With LDA, we obtain for GePb4C (Cm) a V/N of 27 A^3/atom.